Calculated properties

DFT-PBE run on Hf2Zr2WC5 (R-3m), N substituting for C (next to 6 Zr), 6.67% N (remark: doubtful: the cells may differ in a second way, such as a distortion that only some of them made, so their differences needn't come from the stated change) finished: electronic density of states near the Fermi level (within about 0.4 eV) = 0.220 states/eV per atom
optB88-vdW run on R8 Ge, substitutional manganese (Mn_Ge) (site 1 of 2), doped with 12.5% manganese and biaxially strained by +2.4% in the (0001) plane finished: electronic density of states near the Fermi level (within about 0.4 eV) = 0.465 states/eV per atom, spin polarisation near the Fermi level = -19.42 %, net spin magnetisation per cell = 0.521 μB, maximum site-projected spin moment = 0.558 μB
TPSS run on Al₆TaTi (P4/mmm), neutral missing aluminum atom (V_Al) (next to 8 Al and 4 Ta), supercell size: 32 atoms finished: electronic density of states near the Fermi level (within about 0.4 eV) = 0.433 states/eV per atom
GFN1-xTB (tight binding) run on PtSSe (C2/m) finished: electronic density of states near the Fermi level (within about 0.4 eV) = 0.259 states/eV per atom
optB86b-vdW run on Zr2S3Te (P3m1), Sb substituting for S (site 1 of 3), under +3% of biaxial strain in the (0001) plane (on the ordered crystal's own axes), 1 in 12 (remark: doubtful: the average over energy may be far from the value at the Fermi level itself, and can even change the other way) finished: electronic density of states near the Fermi level (within about 0.4 eV) = 0.429 states/eV per atom
revTPSS run on Ta5NbC3 (Cm) finished: electronic density of states near the Fermi level (within about 0.4 eV) = 0.303 states/eV per atom
DFT-PBEsol run on ZnPd₂La (P6₃/mmc), neutral missing lanthanum atom (V_La), supercell size: 32 atoms finished: electronic density of states near the Fermi level (within about 0.4 eV) = 0.458 states/eV per atom
DFT-PBE run on Al₃PdHf₂ (R3̄m), cobalt substituting for palladium (Co_Pd), substitution level 1/4 finished: electronic density of states near the Fermi level (within about 0.4 eV) = 0.794 states/eV per atom